Compound & Space group & Method & Result \\
\hline
Li2Cu2TiS4 & I-42m & r2SCAN & hole effective mass in the ab plane 0.72 m₀ \\
Au1 Br1 Cs4 F2 & I4/mmm, no. 139 & r²SCAN+rVV10 & convex hull distance ΔE$_{hull}$ 111 meV per atom; cohesive energy E$_c$ 3.22 eV atom⁻¹; density 4.70 g/cm³; DFT+SOC formation energy -1.928 eV atom⁻¹ \\
Ba1 Ge1 Te3 & C2/m, no. 12 & r²SCAN+rVV10 & B$_0$ 25 GPa \\
Ga4GeS7 & Pc & r2SCAN & B$_0$ 38 GPa \\